Calculated properties

According to r2SCAN+rVV10, a bilayer with SnS on top of SnSb₂Te₄ has an interlayer adhesion energy of 18.7 meV Å⁻², a separation between the two sheets of 3.36 angstrom and an interface dipole (ID) of -0.0123 eV.
According to r2SCAN+rVV10, a bilayer with InSe on top of MoS₂ has an interlayer adhesion energy of 14.3 meV Å⁻², a separation between the two sheets of 3.49 angstrom and an interface dipole (ID) of -0.00838 eV.